crystal; symmetry; functional; remark; mixing enthalpy with respect to Pm LaHTeSe and Pm LaHTeS [meV per atom]
La2H2Te2SeS; Pm; WC; doubtful: the cell and its end members may not have kept one structure; 17.63